Computed values

Crystal	Symmetry	Case	Functional	Atomic volume [Å³/atom]
Co3PdSi4	R3	at 12 GPa	PET-OMat-S (machine-learned potential)	11.1
Cr₂FeRuN	P4/mmm	at p = 4.5 GPa	SevenNet-l3i5 (machine-learned potential)	10.6